Computed values

r2SCAN+rVV10 predicts that CF4 adsorbed on bare rutile SnO2(110) (coverage 0.78 per nm², intact) has a d_min(F_ads···Sn_surf), nonbonded of 2.74 angstrom and a largest Δd(C-F) on adsorption of 0.025 angstrom.